crystal	symmetry	system	functional	remark	result
HgMg2ZnTe4	No. 25	-	WC	-	energy of formation -0.50 eV per atom
Sc3NiAu2	No. 123	gold-site cadmium, 1 in every 8 substituted	vdW-DF-cx	-	density of states within about 0.4 eV of the Fermi level 0.802 states/eV per atom
RbCa2Cl5	No. 71	neutral interstitial copper atom, 32-site supercell	HSE06	-	largest shift of a host atom 0.379 Å
TiMnTe4	P-3m1	neutral Ti-on-Te antisite (next to 3 Mn), 24-atom cell	rVV10	doubtful	density of states within about 0.4 eV of the Fermi level 0.664 states/eV per atom; spin polarisation near the Fermi level -9.74 %; net spin moment of the cell 9.746 μB; largest spin moment on one atom 3.144 μB
MgCd3Se2Te2	No. 156	neutral interstitial tellurium, pure-element reservoirs, 48-atom supercell	r2SCAN+D3(BJ)-ATM	-	defect formation energy 1.37 eV
Sr3Pt8Zn	Cm	neutral Pt vacancy (site 2 of 4), 36-atom cell, from the pure elements	PBEsol	-	defect formation energy 2.14 eV
Ra2ZnBi2	C2/c	neutral Ra vacancy, 30-atom cell, from the pure elements	r2SCAN+rVV10+SOC	doubtful: it includes the strain energy of another functional's geometry	defect formation energy 2.92 eV
A-type Gd2O3	-	gadolinium-site molybdenum, 1 in every 12 substituted	RS-DDH	-	calculated gap between filled and empty levels 3.750 eV; net spin moment of the cell 80 μB; largest spin moment on one atom 6.920 μB
GaAl4P4As	Cm	(010) surface, 7.8 Å film	WC+SOC	-	calculated band gap 1.27 eV
SrRhO6At	No. 149	neutral interstitial hydrogen atom, pure-element reservoirs, 27-atom supercell	LAK	doubtful: it includes the strain energy of another functional's geometry	defect formation energy 2.50 eV
HfTiS4	No. 4	(100) surface, 17.4 Å slab	LDA	doubtful: it includes the strain energy of another functional's geometry	surface energy 0.74 J/m²
TlCuF3	I4/mcm	neutral Cu vacancy, 30-atom cell	r2SCAN+SOC	doubtful: the average over energy may be far from the value at the Fermi level itself, and can even change the other way	density of states within about 0.4 eV of the Fermi level 0.315 states/eV per atom
Ca8As5S	I-4	neutral Ca vacancy (site 1 of 2), 28-atom cell, from the pure elements	PBEsol	doubtful: this method may have relaxed the cell to another structure than the given one	defect formation energy 3.26 eV
1T-HfTe2	-	hafnium-site yttrium, 1 in every 9 substituted	LDA	doubtful	density of states within about 0.4 eV of the Fermi level 0.238 states/eV per atom
Pd6InSb	P4/mmm	neutral Sb vacancy, 32-atom cell	PBEsol	-	density of states within about 0.4 eV of the Fermi level 0.715 states/eV per atom
Y2FeCo3	No. 194	-	PBEsol	-	lowest optical phonon at the zone centre (negative if imaginary) 75.57 cm⁻¹
Cs3PS3	No. 160	neutral phosphorus on the sulfur site, 28-site supercell	PBEsol	-	net spin moment of the cell 1 μB; largest spin moment on one atom 0.164 μB
kermesite (Sb2OS2)	P-1	-	BLYP+D3	doubtful: it includes the strain energy of another functional's geometry	energy of formation -0.60 eV per atom
Ti7Mn2	C2/m	-	SevenNet-0 (machine-learned potential)	-	shear modulus (Hill average) 25.35 GPa; Young's modulus (Hill average) 70.20 GPa; Poisson's ratio (Hill average) 0.385; longitudinal speed of sound in a polycrystal 5.036 km/s; transverse speed of sound in a polycrystal 2.179 km/s; elastic Debye temperature 294.7 K
LiHfZrN3	No. 12	-	PBEsol	doubtful: it relaxed to a cell whose proportions differ from the given one's by over 8%	volume 11.5 Å³ per atom
Co3NiAl4	No. 123	-	HSE06	-	density of states within about 0.4 eV of the Fermi level 0.216 states/eV per atom; spin polarisation near the Fermi level -6.02 %; largest spin moment on one atom 1.135 μB
Zr2TiPt2NiGe3	No. 44	-	HSE06	-	calculated band gap 0.95 eV
CsPbAs	No. 160	(010) surface, 6.5 Å slab	r2SCAN+rVV10	-	ionization potential 3.19 eV
CdSnSb2	-	slab cut parallel to the (110) plane, ca. 14 Å thick, outermost antimony exchanged for phosphorus	r²SCAN	-	ionization potential 4.85 eV